First-principles data

Task: estimate the r2SCAN result for Ti2CuN [Cmcm].
Answer: bare conduction-electron plasma energy E_p 3.28 eV, smallest eigenvalue of the unscreened plasma frequency tensor 2.66 eV, first (lowest) plasmon energy 14.80 eV, −Re(ε)/Im(ε) at a wavelength of 633 nm 0.02, α_s (opaque sample) 43 % and daylight transmission at 10 nm thickness 25 %

Task: estimate the r2SCAN result for Sc3TiSn2C2 [P3m1].
Answer: bare conduction-electron plasma energy E_p 4.12 eV, smallest eigenvalue of the unscreened plasma frequency tensor 1.12 eV, first (lowest) plasmon energy 14.47 eV, −Re(ε)/Im(ε) at a wavelength of 633 nm 0.08, α_s (opaque sample) 47 % and daylight transmission at 10 nm thickness 31 %

Q: What does r2SCAN give for In2AsSe [R-3m]?
A: The bare conduction-electron plasma energy E_p is 5.86 eV, the smallest eigenvalue of the unscreened plasma frequency tensor is 5.49 eV, the first (lowest) plasmon energy is 14.74 eV, the α_s (opaque sample) is 46 %, the daylight transmission at 10 nm thickness is 36 % and the hyperbolic bandwidth is 0.00 eV.

Task: estimate the r2SCAN result for PdIrTe3 [Cmc2_1].
Answer: bare conduction-electron plasma energy E_p 3.09 eV, smallest eigenvalue of the unscreened plasma frequency tensor 2.80 eV, first (lowest) plasmon energy 18.24 eV, α_s (opaque sample) 49 %, daylight transmission at 10 nm thickness 29 % and hyperbolic bandwidth 0.00 eV

Q: What does r2SCAN give for LaPdZn2Al [Imm2]?
A: The bare conduction-electron plasma energy E_p is 5.13 eV, the smallest eigenvalue of the unscreened plasma frequency tensor is 4.17 eV, the first (lowest) plasmon energy is 12.50 eV, the −Re(ε)/Im(ε) at a wavelength of 633 nm is 0.58, the α_s (opaque sample) is 32 % and the daylight transmission at 10 nm thickness is 31 %.

Q: What does r2SCAN+rVV10 give for La4P2Te [R-3m]?
A: The bare conduction-electron plasma energy E_p is 2.73 eV, the smallest eigenvalue of the unscreened plasma frequency tensor is 1.84 eV, the first (lowest) plasmon energy is 11.92 eV, the α_s (opaque sample) is 66 %, the daylight transmission at 10 nm thickness is 60 % and the hyperbolic bandwidth is 0.00 eV.

Task: estimate the r2SCAN result for Ca3LaZn4 [P4/mmm].
Answer: bare conduction-electron plasma energy E_p 3.92 eV, smallest eigenvalue of the unscreened plasma frequency tensor 3.53 eV, first (lowest) plasmon energy 9.60 eV, −Re(ε)/Im(ε) at a wavelength of 633 nm 0.34, α_s (opaque sample) 34 % and daylight transmission at 10 nm thickness 31 %

Q: What does r2SCAN give for CaMg5Zn2 [Immm]?
A: The bare conduction-electron plasma energy E_p is 5.88 eV, the smallest eigenvalue of the unscreened plasma frequency tensor is 5.04 eV, the first (lowest) plasmon energy is 11.04 eV, the −Re(ε)/Im(ε) at a wavelength of 633 nm is 0.96, the α_s (opaque sample) is 24 % and the daylight transmission at 10 nm thickness is 21 %.

Task: estimate the r2SCAN result for LaSc5Ru4 [P4/mmm].
Answer: bare conduction-electron plasma energy E_p 4.69 eV, smallest eigenvalue of the unscreened plasma frequency tensor 2.68 eV, first (lowest) plasmon energy 11.25 eV, α_s (opaque sample) 41 %, daylight transmission at 10 nm thickness 30 % and hyperbolic bandwidth 0.00 eV

Q: What does r2SCAN give for Er4PdGa12 [Im-3m]?
A: The bare conduction-electron plasma energy E_p is 3.66 eV, the first (lowest) plasmon energy is 14.51 eV, the −Re(ε)/Im(ε) at a wavelength of 633 nm is 0.20, the α_s (opaque sample) is 33 %, the daylight transmission at 10 nm thickness is 15 % and the average interband dielectric loss factor ε″ over the 800–2500 nm band is 62.

Q: What does r2SCAN give for Ti6PtAs2 [P-62m]?
A: The bare conduction-electron plasma energy E_p is 3.15 eV, the smallest eigenvalue of the unscreened plasma frequency tensor is 2.08 eV, the first (lowest) plasmon energy is 17.70 eV, the −Re(ε)/Im(ε) at a wavelength of 633 nm is 0.16, the α_s (opaque sample) is 41 % and the daylight transmission at 10 nm thickness is 23 %.

Task: estimate the r2SCAN+rVV10 result for LaRhSb [I41md].
Answer: bare conduction-electron plasma energy E_p 2.72 eV, smallest eigenvalue of the unscreened plasma frequency tensor 2.03 eV, first (lowest) plasmon energy 13.53 eV, −Re(ε)/Im(ε) at a wavelength of 633 nm 0.20, α_s (opaque sample) 51 % and daylight transmission at 10 nm thickness 35 %

Task: estimate the r2SCAN result for Mg2Pd3Zn [Cmmm].
Answer: bare conduction-electron plasma energy E_p 6.69 eV, smallest eigenvalue of the unscreened plasma frequency tensor 5.80 eV, −Re(ε)/Im(ε) at a wavelength of 633 nm 0.86, α_s (opaque sample) 30 %, daylight transmission at 10 nm thickness 39 % and hyperbolic bandwidth 0.00 eV

Q: What does r2SCAN give for CaCu3Ru4O12 [Im-3]?
A: The bare conduction-electron plasma energy E_p is 2.22 eV, the α_s (opaque sample) is 65 %, the daylight transmission at 10 nm thickness is 56 % and the average interband dielectric loss factor ε″ over the 800–2500 nm band is 10.

Task: estimate the r2SCAN result for Sc2ZrPd4Si4 [Immm].
Answer: bare conduction-electron plasma energy E_p 3.01 eV, smallest eigenvalue of the unscreened plasma frequency tensor 2.47 eV, first (lowest) plasmon energy 17.70 eV, α_s (opaque sample) 48 %, daylight transmission at 10 nm thickness 26 % and hyperbolic bandwidth 0.00 eV

Q: What does r2SCAN give for TiCr2Ni9 [P4/mmm]?
A: The bare conduction-electron plasma energy E_p is 3.13 eV, the smallest eigenvalue of the unscreened plasma frequency tensor is 2.43 eV, the first (lowest) plasmon energy is 10.85 eV, the α_s (opaque sample) is 35 %, the daylight transmission at 10 nm thickness is 11 % and the hyperbolic bandwidth is 0.00 eV.